Within r²SCAN, the (101) facet of V-Mo-Fe compound V₅MoFe₂ in I4/mmm (V₃Fe-terminated, with V₂MoFe beneath) is found to have a work function Φ of 4.5 eV.
Within r²SCAN, the (101) facet of Ca-Ir-In-Ga compound CaIrIn₂Ga₂ in Pmma (Ga-terminated, with Ca beneath) is found to have a work function Φ of 4.0 eV.
Within r²SCAN, the (100) facet of hafnium germanide Hf₃Ge₂ in P4/mbm (Ge-terminated, with Hf beneath) is found to have a work function Φ of 4.1 eV.
The (112̄0) facet of Y-Mg-Zn compound YMgZn in P6̄2m (terminated by half a layer of Mg, with 2 Y beneath) was studied in r²SCAN, where its work function Φ equals 3.0 eV.
The (001) surface of Dy2NiSn6 in Cmmm (ending in half a plane of Dy2Sn2 over NiSn4) was studied in r²SCAN, where its work function Φ equals 3.4 eV.
Within r²SCAN+rVV10, the (0001) surface of SrZn2Sb2 in P-3m1 (ending in Zn over Sb) is found to have a work function Φ of 4.6 eV.
Within r²SCAN, the (110) facet of Fe-Co compound Fe₉Co₇ in Pm3̄m (Fe₄Co₄-terminated, with Fe₅Co₃ beneath) is found to have a work function Φ of 4.9 eV.
The (001) facet of calcium palladium silicide Ca₃Pd₇Si₄ in C2/m (terminated by half a layer of Si, with Pd beneath) was studied in r²SCAN, where its work function Φ equals 3.5 eV.
Within r²SCAN, the (101) facet of Sr-Ti-Pt-Al compound SrTiPt₂Al in I4̄m2 (terminated by half a layer of Sr, with Al beneath) is found to have a work function Φ of 2.8 eV.
Within r²SCAN, the (110) facet of Ho-Cu-In compound Ho₂Cu₂In in P4/mbm (terminated by half a layer of Ho, with Cu beneath) is found to have a work function Φ of 3.7 eV.
Within r²SCAN, the (001) facet of calcium rhodium germanide CaRh₂Ge₂ in I4/mmm (Ca-terminated, with Ge beneath) is found to have a work function Φ of 2.4 eV.
The (100) surface of ScTiN2 in P4/mmm (ending in half a plane of ScN over TiN) was studied in r²SCAN, where its work function Φ equals 1.8 eV.